alpha-Al2O3 (R-3c), Zn on Al's site next to a vacancy of Al, charge -1, spin 3/2, about C1 symmetry, nucleus: O with 4 Al at 1.86 to 2.07 Å, 4.86 Å from the atom with the most spin by hybrid DFT (HSE06) (remark: the ground state is unsure) -> isotropic ¹⁷O hyperfine coupling a -11.6 MHz, axial ¹⁷O hyperfine coupling b (A∥ = a + 2b) -8.22 MHz, quadrupole coupling eQVzz/h of ¹⁷O 3.42 MHz, field-gradient asymmetry η 0.71, net spin on the atom (in its Voronoi cell) 0.141 electrons, net s spin on the atom (in its PAW sphere) 0.005 electrons
HfF4(100), reaction Hf(OH)2* + F* + H2O(g) → Hf(OH)3* + HF(g) at a top Hf atom (originally bonded to 6 F), 1.52 nm² cell by rev-vdW-DF2//r2SCAN+rVV10 (remark: not checked against measurements) -> reaction energy of the ligand's uptake 0.31 eV
RP-phase Sr₅Sn₄O₁₃, stress-free by DFT (LDA) (remark: not checked against measurements) -> energy relative to 4 perovskite SrSnO3 + 1 rock-salt SrO -94.9 meV per formula unit
Al3Sc (Pm-3m), L12 structure, in tension along [211], other stresses relaxed by RPBE -> true tensile stress (at 1% tensile strain) 1.60 GPa, true tensile stress (at 2.5% tensile strain) 3.72 GPa, true tensile stress (at 5% tensile strain) 6.57 GPa, true tensile stress (at 7.5% tensile strain) 8.40 GPa, true tensile stress (at 10% tensile strain) 9.31 GPa, true tensile stress (at 12.5% tensile strain) 10.3 GPa
gas-phase electron-impact dissociative ionization e + Fe(CO)₄(N₂) → Fe(CO)₄⁺ + N₂ + 2e by ωB97M-V//ωB97X-D3(BJ) (remark: far from the other functionals; the double hybrid and the other functionals disagree; a ground state's spin is unsure) -> thermochemical threshold energy at 0 K 7.32 eV
ZnF2(110) with one added ZnF2 unit, ligand transfer F* + SiCl4 → Cl* + SiFCl3, which hands Cl to the added Zn atom (originally bonded to 5 F), 1.65 nm² cell by RPBE//r2SCAN+rVV10 (remark: r2SCAN+rVV10 missed its lab check on barriers; a barrierless path may exist) -> activation barrier (from the adsorbed state) 0.03 eV, transition-state energy (relative to the separated reactants) 0.42 eV, reverse barrier (from the adsorbed products) 1.06 eV
H-terminated Si₀.₅Ge₀.₅(100)-(2×1) with one H per dimer atom, reaction Si-H* + ZrCp(NMe2)3 → Si-Zr(C5H5)(NMe2)2* + HNMe2 (ligand exchange on a hydrogen-ended surface), 1.22 nm² cell by ωB97M-V//r2SCAN+rVV10 (remark: not checked against measurements; a lower path may exist; one random arrangement of the alloy) -> activation barrier (from the adsorbed state) 0.74 eV, transition-state energy (relative to the separated reactants) -0.05 eV, reverse barrier (from the adsorbed products) 0.87 eV, overall barrier (largest rise from any state to a later one, desorption included) 0.74 eV
H-saturated Si(100)-2×1 (two H per dimer, one on each Si), reaction Si-H* + Sn(iPr)(NMe2)3 → Si-Sn(iPr)(NMe2)2* + HNMe2 (ligand exchange on a hydrogen-ended surface), 1.18 nm² cell by r2SCAN+rVV10 -> length of the new Sn-Si bond in the product 2.62 Å